DFT results

formula; symmetry; case; theory; work function Φ [eV]
HfCo3B2 (10-11) surface; P6/mmm, #191; top layer half a plane of Co, then B; r2SCAN; 4.7